*RuO4 → *RuO3 + *O on CO*-precovered Ru(0001), 5.9 CO* nm⁻², simulation cell of 1.02 nm² in the surface plane
functional: r2SCAN+rVV10//rev-vdW-DF2
remark: the same calculation in rev-vdW-DF2 missed its lab check on clean surfaces' barriers; an adsorbed state may be short-lived; it may split as it lands
activation barrier from the adsorbed reactant: 0.04 eV